Calculated properties

| formula | system | method | remark | lowest stable charge state [e] |
|---|---|---|---|---|
| monoclinic arsenic(III) selenide | Sb on the Se site (Sb_Se), 4e position, CN = 2 (As), average neighbour distance 2.45 Å | hybrid DFT (HSE06) | not checked against measurements | -1 |
| 4H-silicon carbide | Ca on the C site (Ca_C), at the 2b Wyckoff position with 4 Si nearest neighbours, average distance 1.88 Å | DD-RSH-CAM | a further charge may be stable; a charge may not be stable | -2 |